Computed values

Formula, Symmetry, Method, B0 [GPa], observed
As4 Ga5 P1, R3m, PET-OMat-S (machine-learned potential), 63, -
Mo, Im3̄m, EAM (force field), 261, "bulk modulus 261.2 GPa (bcc, polycrystal, 298 K)"
Ga4 P1 Sb3, P4̄3m, WC, 55, -
wurtzite InSb, P6₃mc, PBE, 37, "InSb (zincblende, F-43m): bulk modulus 47 GPa"
Ga5 N6 Sc1, R3, r²SCAN, 184, -
Hf1 Mo1 P2, P3̄m1, MACE-MPA-0 (machine-learned potential), 195, -
GaAlAsSb, P3m1, PBEsol, 61, -
Ge2 O6 Ti1 Zr1, P4/mmm, SevenNet-l3i5 (machine-learned potential), 168, -